Calculated properties

Q: What does ωB97M-V/SMD//B3LYP-D4 give for H3PO4-mediated Zr–O bond scission in the ZrO2 model cluster Zr(OH)3-OZr(OH)3 in water (1 further explicit water, [etchant] = 1 M, path with the metal binding the incoming group first) (remark: this method missed its lab check; the metal has fewer neighbors than in many solids, so may react far more easily than its film; the metal may hold too few waters; ωB97M-V's barriers on metals are below measured ones; forms with a further bridge, which can be much lower, were left out)?
A: The Gibbs energy barrier at 25 °C (largest rise from the reactants or any minimum reached first, even off the path) is 58.6 kJ/mol and the log10 of the Eyring rate per bond in s⁻¹ (25 °C, 1 mol/L of etchant) is 2.5.

Q: What does r²SCAN give for the Zr_Al-Hf_Al complex in alpha-aluminium oxide (R-3c) (charge 0, atom: Hf with 6 O at 2.06 to 2.15 Å and 1 Zr at 2.60 Å, part of the defect)?
A: The Bader charge of Hf (ground state) is 2.13 e.

Task: estimate the HSE06 result for Rh_Mg in magnesia (MgO) (charge -1, spin 1, about Oh symmetry, nucleus: O with 5 Mg at 1.97 to 2.09 Å and 1 Rh at 2.28 Å, 2.28 Å from the atom with the most spin, mean of 6 alike).
Answer: principal ¹⁷O hyperfine value (smallest in size) -24.5 MHz, principal ¹⁷O hyperfine value (middle in size) -24.5 MHz, principal ¹⁷O hyperfine value (largest in size) -40.4 MHz and core-polarization part of the isotropic ¹⁷O hyperfine coupling 3.41 MHz

Task: estimate the LAK with a full core hole on r²SCAN geometries result for an O atom (neighbours Zn at 1.92 Å (which has 4 O), Zn at 1.95 Å (4 O), Zn at 2.02 Å (4 O), In at 2.15 Å (6 O)) in In-Zn-O in the amorphous phase (In:Zn at. ratio 1:3) (no defects, quench #6, broadening = 1 eV, energy calibrated to expt. ZnO peak) (remark: not checked against measurements; a learned potential made the glass).
Answer: peak cross-section of the O K-edge absorption (1st of 3 peaks) 0.90 Mb, peak cross-section of the O K-edge absorption (2nd of 3 peaks) 0.82 Mb and peak cross-section of the O K-edge absorption (3rd of 3 peaks) 0.43 Mb

Task: estimate the transition-state theory on rev-vdW-DF2//r²SCAN+rVV10 result for the etch step (*Si)(*SiH)2Si(NH2) + HCl(g) → (*Si)(*SiH)SiCl(NH2) + *SiH2 (HCl breaking the Si-Si chain bond) on hydrogen-terminated silicon (110) with one Si-H bond per top-layer atom (lateral cell size: 1.25 nm²) (remark: r2SCAN+rVV10 missed its lab check on barriers).
Answer: log10 of the rate of crossing the barrier in s⁻¹ (from the gas at 1 Torr, per free site, 25 °C) -17.0, log10 of the rate of crossing the barrier in s⁻¹ (from the gas at 1 Torr, per free site, 250 °C) -8.5, log10 of the rate of crossing the barrier in s⁻¹ (from the gas at 1 Torr, per free site, 600 °C) -3.9, log10 of the rate constant of crossing the barrier in s⁻¹ (from the adsorbed state, 25 °C) -13.3, log10 of the rate constant of crossing the barrier in s⁻¹ (from the adsorbed state, 250 °C) -2.1 and log10 of the rate constant of crossing the barrier in s⁻¹ (from the adsorbed state, 600 °C) 4.0

Q: What does PBEsol ΔSCF on r²SCAN+rVV10 geometries give for a surface Ga atom (bonded to 3 O, and to Cl of the adsorbate; 0.1 Å above the adsorbate-free surface's top heavy atom; Ga-O 1.77 to 1.91 Å, Ga-adsorbate Cl 2.31 Å; one of 2 alike) beside reacted HfCl4 (split into Cl3Hf (on Ga and O) and Cl (on Ga)) on pristine (010) facet of β-phase Ga2O3 (surface coverage 0.73 nm⁻²) (remark: its lab check passed, but had no case like this; the surface is metastable, as it has a lower form; other products may be lower)?
A: The core-level Ga 2p3/2 binding-energy shift (relative to the substrate's own line) is 0.14 eV.

Task: estimate the RPBE//r²SCAN+rVV10 result for the removal of one surface atom as GaCl3(g) on NH2/NH3-terminated GaN(0001) (3:1, one ligand on every top Ga) after NH2-to-Cl exchange at 8.6 sites/nm² (in-plane supercell area: 1.05 nm2) (remark: not checked against measurements; an upper bound; the polar slab has an unscreened field).
Answer: removal energy (at the easiest site found, with any ligands taken from the surface) 1.70 eV

Task: estimate the rev-vdW-DF2//r²SCAN+rVV10 result for the etch reaction LiF(s) + 2 CH3CN(g) → LiF(CH3CN)2(g) of LiF bulk (Fm-3m) (remark: only r2SCAN+rVV10 has a lab check's verdict).
Answer: overall reaction energy per atom removed 1.31 eV

Task: estimate the r²SCAN result for Zn2SnO4 (P4122) with Cl/(Cl+O) = 1.56% (7.7×10²⁰ cm⁻³) (periodic array of neutral dopants, site beside 3 Zn and 1 Sn, at the undoped r2SCAN lattice, no spin-orbit coupling) (remark: the same calculation in HSE06 missed its lab check).
Answer: rise of the absorption edge (undoped host with as many electrons in rigid bands) 0.963 eV, optical effective mass (undoped host with as many electrons in rigid bands) 0.399 m_e and unscreened plasma energy (undoped host with as many electrons in rigid bands) 1.63 eV

Q: What does r²SCAN give for BAs (F-43m) with Be on 6.25% of the B sites (2.3×10²¹ cm⁻³) (periodic array of neutral dopants, at the undoped r2SCAN lattice, no spin-orbit coupling) (remark: not checked against measurements; the Fermi level is uncertain)?
A: The Fermi level below the valence band edge is 0.556 eV and the Fermi level below the conduction band edge is 1.855 eV.

Task: estimate the PBE0-D3(BJ)//ωB97X-D3(BJ) result for the gas-phase oxidative addition Mo(CH2CHCHCH2)2 + H2 → MoH2(CH2CHCHCH2)2 (remark: the same calculation in ωB97M-V missed its lab check on activation energies; a lower saddle may exist).
Answer: transition-state enthalpy at 298 K (relative to the separated reactants, triplet path, step 1 of 2) -2.1 kJ/mol

Task: estimate the r²SCAN result for the H-decorated V_O near the interface between SiO2 and the polar GaN surfaces (2.5 Å from the Ga-face GaN (0001) interface (interface 1) into the amorphous SiO2) (remark: one site in one model; not checked against measurements).
Answer: binding energy (positive if bound) relative to a free H atom (charge 0 before and after) 1.89 eV

Q: What does LAK on r²SCAN geometries give for an O atom (neighbours In at 2.10 Å (which has 5 O), In at 2.17 Å (5 O), In at 2.27 Å (6 O), In at 2.34 Å (5 O); 2.79 Å from the defect) at an O vacancy with one H 3.6 Å away (charge 0; as H on metal; the missing O was bonded to 4 In; the metals nearest to the vacant site are In at 2.0 Å, In at 2.2 Å, In at 2.4 Å, In at 2.5 Å and In at 3.5 Å) in In-Zn-O in the amorphous phase (In:Zn at. ratio 5:1) (remark: a learned potential made the glass; it may ionize in a larger cell; this form is never the stable one in HSE06)?
A: The net s spin on the atom (in its PAW sphere) is 0.005 electrons and the net p spin on the atom (in its PAW sphere) is 0.040 electrons.

Task: estimate the r²SCAN+rVV10//rev-vdW-DF2 result for the reaction Si2H6* → 2 SiH3* on Si-terminated CoSi2(111) precovered with 6.3 CH2CHCH2 per nm² (1.12 nm² cell) (remark: the same calculation in rev-vdW-DF2 missed its lab check on clean surfaces' barriers; the surface itself rearranges; the search may have missed a lower arrangement of the layer; no saddle, and the path may rise further).
Answer: energy of the proposed path's top above the adsorbed reactant 2.91 eV and energy of the proposed path's top relative to the gas-phase reactant 2.56 eV

Task: estimate the rev-vdW-DF2 result for cleavage of TaI5* into TaI4* + I* on a TaSi2(10-12) slab terminated by Si and pre-covered by 6.5 CH3 per nm² (periodic surface cell of 1.53 square nanometres) (remark: this method missed its lab check on clean surfaces' barriers; the surface itself rearranges; any barrier to entering the layer is left out).
Answer: energy of the transition state relative to the gas-phase reactant -0.64 eV

Task: estimate the transition-state theory on r²SCAN+rVV10 result for the reaction Si-H + HCl → Si-Cl + H2 of one molecule with one Si-H bond in hydrogenated amorphous silicon carbonitride (SiCN:H) with 21% H (modelled as Si46N32C26H28) (at one 1.49 Å bond picked for a low transition state and for a low product, with the attacked Si bonded to 1 H, 2 N and 1 C, and the leaving H to 1 Si) (remark: not checked against measurements; the glass is a bond-switching model; this glass's gap and easiest reactions may be those of defects; may be several orders of magnitude too high; no tunnelling or back reaction).
Answer: log10 of the rate constant in s⁻¹ (once the molecule is beside the bond, 25 °C) -4.4 and log10 of the rate per bond in s⁻¹ (in equilibrium with the gas at 1 bar, 25 °C) -7.8

Q: What does r²SCAN+rVV10 give for a gain peak (mostly the rock of CH3 bonded to N; the 3rd highest in wavenumber of 3 such) in the infrared difference spectrum (after less before, reacting groups only, field normal to the surface, 20 cm-1 line width) of the step Hf(NMe2)4 → Hf(NMe2)3* + NMe2* on uncovered (111) face of aluminum (slab model with a cell area of 1.1 nm²) (remark: not checked against measurements; the product may have lower forms)?
A: The infrared intensity gained (per cell, as that of one line of the same height) is 1.1 km/mol.

Task: estimate the r²SCAN result for Bi on Ge's site next to S on Ge's site in diamond-cubic Ge (Fd-3m) (at the measured lattice, charge -1, Cs symmetry).
Answer: mean distance from S to 2 Ge neighbours (for the defect's S, 64-site cell, one k-point) 2.279 Å and net spin moment 0 μB

Q: What does HSE06 ΔSCF on r²SCAN+rVV10 geometries give for a surface O atom (bonded to H and 3 Zn; level with the adsorbate-free surface's top heavy atom) beside reacted acetic acid (split into C2H3O2 (on Zn) and H (on O)) on bare w-ZnO(10-10) (surface coverage 0.75 nm⁻²) (remark: other products may be lower)?
A: The core-level O 1s binding energy (from the vacuum level of the adsorbate-free surface, calibrated to one measured line) is 537.59 eV and the core-level O 1s binding-energy shift (relative to the substrate's own line) is 2.22 eV.

Task: estimate the r²SCAN+rVV10 result for a loss peak (mostly the C-H stretch of CH3 bonded to N; the lower in wavenumber of 2 such) in the infrared difference spectrum (after less before, reacting groups only, field normal to the surface, 20 cm-1 line width) of the step SiMe3* → SiMe2* + Me* (earlier: SiMe3(NMe2) dissociates at its bond to NMe2) on uncovered (111) face of iridium (slab model with a cell area of 1.0 nm²) (remark: not checked against measurements; the product may have lower forms).
Answer: infrared intensity lost (per cell, as that of one line of the same height) 1.1 km/mol

Task: estimate the ωB97M-V//ωB97X-D3(BJ) result for the gas-phase dissociation W(CO)5(PMe3)⁺ → W(CO)4(PMe3)⁺ + CO (remark: not checked against measurements; far from the other functionals).
Answer: dissociation energy at 0 K 1.74 eV

Q: What does DD-PBE0 on HSE06 geometries give for the Zr_Hf-In_Hf complex in m-hafnium dioxide (charge +1, spin 1, about C1 symmetry, nucleus: O with 1 Zr at 2.04 Å and 2 Hf at 2.08 to 2.16 Å, 2.67 Å from the atom with the most spin)?
A: The isotropic ¹⁷O hyperfine coupling a is -6.21 MHz, the axial ¹⁷O hyperfine coupling b (A∥ = a + 2b) is -7.38 MHz, the quadrupole coupling eQVzz/h of ¹⁷O is -1.61 MHz and the net spin on the atom (in its Voronoi cell) is 0.086 electrons.

Task: estimate the r²SCAN result for titanium disilicide (TiSi2) (P6222) (C40-type structure, fully relaxed shear deformation in the (0001)[-12-10] system) (remark: past the first instability in r2SCAN).
Answer: strain energy (at 27% shear strain) 245.4 meV/atom, strain energy (at 28% shear strain) 259.3 meV/atom, strain energy (at 28.9% shear strain) 271.7 meV/atom, strain energy (at 29.8% shear strain) 283.5 meV/atom and strain energy (at 31.5% shear strain) 307.1 meV/atom

Q: What does binary-encounter-Bethe (BEB) theory on G0W0 levels//ωB97X-D3(BJ) give for gaseous NiF(iPr-amd) (name: (N,N'-diisopropylacetamidinato)fluoronickel) (remark: not checked against measurements)?
A: The total electron-impact ionization cross section at 70 eV is 29.5 Å², the total electron-impact ionization cross section at 100 eV is 29.7 Å², the total electron-impact ionization cross section at 200 eV is 24.9 Å², the total electron-impact ionization cross section at 500 eV is 15.4 Å² and the total electron-impact ionization cross section at 1000 eV is 9.59 Å².